Task: estimate the DFT (r2SCAN) result for ZnO (zinc oxide) (P6_3mc) (hexagonal wurtzite, one-dimensional strain perpendicular to (11-20), lateral cell dimensions kept constant).
Answer: distance between the Zn-O neighbours that the load stretches most (at 15% tensile strain) 2.127 Å and distance between the Zn-O neighbours that the load stretches most (at 18% tensile strain) 2.175 Å